First-principles data

formula & system & method & remark & Bader charge of that O [e] \\
\hline
interstitial oxygen in amorphous InGaZnO$_{4}$ & charge -1, with O bonded to In at 2.10 Å, Zn at 2.11 Å, In at 2.16 Å & r²SCAN & a learned potential made the glass; a lower form of another sort isn't counted & -0.98 \\